| Crystal | Symmetry | System | Method | Remark | Result |
|---|---|---|---|---|---|
| InBSb₂ | R3m, #160 | - | DFT-PBE | - | atomic volume 26.8 A^3/atom |
| ZrHfCN | R3m, #160 | - | DFT-PBEsol | - | DOS near EF (about ±0.2 eV) 0.238 states/eV per atom; mean carrier speed at the Fermi energy 8.497 10⁵ m/s |
| ordered W₀.₅Mo₀.₅ | Cmmm, #65 | -1% biaxial strain in the (001) plane | DFT-PBEsol | - | atomic volume 15.3 A^3/atom |
| Cd₈SSeTe₆ | Pmm2, #25 | +1% biaxial strain in the (100) plane, other dimensions held | DFT-PBE | - | average nearest-neighbor distance ⟨dNN⟩ 2.762 Å; d_min(Se–first shell) 2.718 Å; longest center-to-vertex distance in the Se coordination polyhedron 2.731 Å |
| Zr₃SiO₈ | P2/m, #10 | - | PET-MAD-S 1.6+D3(BJ) (machine-learned potential) | - | atomic volume 11.5 A^3/atom |
| Hf2Ge2PI | P4mm | - | DFT-PBEsol | - | formation energy -0.66 eV atom⁻¹ |
| WTeO₆ | R-3, #148 | +1% biaxial strain in the (0001) plane | DFT-PBE | - | εzz (z normal to the (0001) plane) -0.449 % |
| 2H-carborundum | - | started as wurtzite | DFT (LDA) | doubtful: it includes the strain energy of another functional's geometry | energy per atom referenced to the P3m1 structure 4.65 meV/atom |
| Nb2Ti2CN3 | Cmmm | -1.5% uniaxial strain along [001] | DFT-PBEsol | - | DOS near EF (about ±0.2 eV) 0.394 states/eV per atom; strain energy per atom 2.885 meV/atom; axial stress under uniaxial loading (tensile positive) -5.755 GPa |
| YGaAl₂N₄ | P3m1, #156 | - | MACE-MPA-0 (machine-learned potential) | - | lowest optical phonon frequency at Γ (imaginary shown as negative) 48.90 cm^-1 |
| Sc₂TaNbO₈ | P2, #3 | -0.75% uniaxial strain along [001] | r²SCANh | - | calculated lowest direct bandgap 5.076 eV |
| NbW₂MoSe₈ | Imm2, #44 | +1.5% biaxial strain in the (010) plane | PBE+D3(BJ) | - | longest center-to-vertex distance in the Se coordination polyhedron 2.583 Å; εzz (z normal to the (010) plane) -0.583 % |